Calculated properties

bare Cu(111), reaction Ru(tmm)(CO)3 → Ru(CO)3* + tmm* (Ru(tmm)(CO)3 = tricarbonyl(trimethylenemethane)ruthenium) at a full inhibitor layer of butanoic acid (bound by nPrCOOH → C4H7O2* + ½ H2; 6.1 per nm²), less one molecule per cell,, 1.48 nm² cell by r2SCAN+rVV10 (remark: an unconfirmed saddle; the inhibitors move aside, over an unknown barrier) → Bader charge on the reacting Cu atom in the transition state 0.11 e, Bader charge on the reacting Ru atom in the transition state 0.64 e